Simulation summary

Within HSE06 hybrid DFT, Pb replacing Mo in 2H-molybdenum disulphide is found to have a distance from the Pb atom to its nearest neighbour, S (charge 0) of 2.58 Å, a displacement of the Pb atom from the lattice site (charge 0) of 0.05 Å, a distance from the Pb atom to its nearest neighbour, S (charge -1) of 2.56 Å, a displacement of the Pb atom from the lattice site (charge -1) of 0.07 Å, a distance from the Pb atom to its nearest neighbour, S (charge -2) of 2.56 Å and a displacement of the Pb atom from the lattice site (charge -2) of 0.08 Å.